Simulation summary

Formula, Symmetry, Theory, Shear modulus [GPa], Young's modulus [GPa]
Ca2LaSe, P4/nmm, DFT (r2SCAN), 19.2, 47.8
CoAl3, "C2/m, monoclinic", DFT (r2SCAN), 92, 223